First-principles data

Within DFT-PBEsol, a 2D slab of BiSbS3 (remark: doubtful) is found to have an ionization energy of 6.09 eV.
PtCu2Al in R3m was studied in rSCAN (remark: doubtful: it includes the strain energy of another functional's geometry), where its ΔEf equals -0.43 eV per atom.
ScNi6C2Te2 in Pm (+1.2% biaxial strain parallel to (100)) was studied in DFT-PBEsol, where its largest C–ligand distance in the first coordination shell equals 2.013 angstrom and its relative change in the (100) interplanar spacing equals -0.950 %.
Mn2NCl in R-3m was studied in DFT (r2SCAN) (remark: not the ground state; doubtful), where its cell volume per atom equals 14.6 Å³ per atom.